{"formula": "orthorhombic Cd2HgSSe2", "sg": "Imm2, #44", "case": "Sb replacing Hg (Sb_Hg), 1/5 substitution", "xc": "GGA-PBEsol", "lattice parameter along the a axis [Å]": 4.256, "cell length b [Å]": 4.360, "lattice constant c [Å]": 17.77, "⟨d⟩ from the doped site to its 4 NNs [Å]": 2.728, "volume change per atom [%]": 1.165}
{"formula": "trigonal Te", "sg": "P3_221, #154", "case": "(0001) surface plane, 15.9-Å-thick slab", "xc": "DFT-LDA", "specific surface energy [J m⁻²]": 0.56}
{"formula": "Cd3Zn2S3Se2", "sg": "R3m", "xc": "AM05", "m_e* [m₀]": 0.11}
{"formula": "orthorhombic Sc2Se3", "sg": "Pnma, #62", "xc": "SevenNet-l3i5 (machine-learned potential)", "volume [Å³/atom]": 21.4}
{"formula": "rhombohedral Li5Cl3Br2", "sg": "R-3m, #166", "case": "(11-20) surface plane, 5.4-Å-thick slab", "xc": "HSE", "electron affinity [eV]": 1.54}
{"formula": "rhombohedral CdSnO3", "sg": "R32, #155", "case": "N replacing O (N_O) (4-fold site), with 16.7% nitrogen", "xc": "GGA-PBE", "total magnetic moment per cell [Bohr magnetons]": 1, "largest local magnetic moment (spin contribution) [Bohr magnetons]": 0.760}
{"formula": "NiSi", "sg": "Pmmn", "case": "(010) surface, 9.8 Å film", "xc": "DFT-LDA", "remark": "doubtful: it includes the strain energy of another functional's geometry", "specific surface energy [J m⁻²]": 2.09}
{"formula": "orthorhombic Ga3Al2P3As2", "sg": "Imm2, #44", "xc": "SevenNet-l3i5 (machine-learned potential)", "volume [Å³/atom]": 21.8}
{"formula": "cubic GeSb", "sg": "Fm-3m, #225", "case": "(001) surface plane, 5.7-Å-thick slab", "xc": "optB88-vdW", "remark": "doubtful: it includes the strain energy of another functional's geometry", "specific surface energy [J m⁻²]": 0.28}
{"formula": "HgZnS2", "sg": "P3m1", "case": "(11-20) surface, 7.9 Å film", "xc": "GGA-PBE", "ionization potential [eV]": 5.87}
{"formula": "hexagonal Al2SeS", "sg": "P6_3mc, #186", "case": "two-dimensional structure, layer count 3", "xc": "optB88-vdW", "cleavage energy E_cl [J m⁻²]": 0.34}
{"formula": "monoclinic WMoS2Se2", "sg": "Cm, #8", "xc": "PBE+D3(BJ)", "harmonic average of the effective mass of holes over crystal directions [m₀]": 0.817}
{"formula": "orthorhombic MnCo3", "sg": "Pmmm, #47", "case": "(110) surface plane, 8.1-Å-thick slab", "xc": "r²SCAN", "WF [eV]": 4.63}
{"formula": "ScInN2", "sg": "P3m1", "xc": "GGA-PBE", "volume [Å³/atom]": 15.1}
{"formula": "CdNiS2", "sg": "P3m1", "case": "Ga substituting for Cd, 11.1% Ga", "xc": "GGA-PBE", "remark": "doubtful: the average over energy may be far from the value at the Fermi level itself, and can even change the other way", "DOS near E_F (about ±0.4 eV) [states/eV per atom]": 0.673, "spin polarisation in the vicinity of the Fermi level [%]": -36.71}
{"formula": "orthorhombic PdNiInSb", "sg": "Pmn2_1, #31", "case": "(100) surface plane, 7.3-Å-thick slab", "xc": "optB88-vdW", "WF [eV]": 4.46}